Calculated properties

Formula  Symmetry  Functional  Result
CaZn<sub>6</sub>  #62  r²SCAN  DOS at E<sub>F</sub> 0.22 per eV per atom
NaReF<sub>8</sub>  #129  r2SCAN shifted to the HSE06 gap  refractive index at 589 nm (E ⊥ c) 1.78; real part of the refractive index for E ∥ c at 589 nm 1.72
Ca<sub>2</sub>AuSn<sub>3</sub>  #69  r²SCAN  intraband plasma frequency 2.46 eV; root mean square (RMS) electron velocity on the Fermi surface 4.51 ×10⁵ m/s; resistivity–mean free path product (ρλ) 39.0 ×10⁻¹⁶ Ω m²; lowest plasma frequency ω<sub>p</sub> 1.85 eV; ω<sub>p</sub>,max 2.79 eV; ρλ product along the best axis 30.8 ×10⁻¹⁶ Ω m²
TiMo<sub>4</sub>Cr  #12  r²SCAN  logarithmic volume derivative of the magnetic moment 21.2; K 203 GPa
FrFe(SeO<sub>4</sub>)<sub>2</sub>  #148  r2SCAN+U  total magnetic moment per atom 0.00 μ_B/atom
NbPd<sub>12</sub>Al<sub>3</sub>  #123  r²SCAN  intraband plasma frequency 3.24 eV; root mean square (RMS) electron velocity on the Fermi surface 3.52 ×10⁵ m/s; resistivity–mean free path product (ρλ) 19.1 ×10⁻¹⁶ Ω m²; lowest plasma frequency ω<sub>p</sub> 2.30 eV; ω<sub>p</sub>,max 3.62 eV; ρλ product along the best axis 16.4 ×10⁻¹⁶ Ω m²
ScRuIn<sub>5</sub>  #123  r²SCAN  average Bader volume of Sc 13.2 Å3; average Bader volume of Ru 21.2 Å3; average Bader volume of In 23.7 Å3
LaC<sub>2</sub>BrO<sub>6</sub>  #15  r2SCAN shifted to the HSE06 gap  n(0) 1.81; electronic contribution to the dielectric constant 3.27; refractive index at 589 nm 1.85; long-wavelength birefringence 0.398; birefringence at a wavelength of 589 nm 0.446; Abbe coefficient 30